When intermetallic VPd(100) surface in Pnma (t_film = 9.2 Å) is calculated with HSE06, the net moment is 1.24 μB per atom.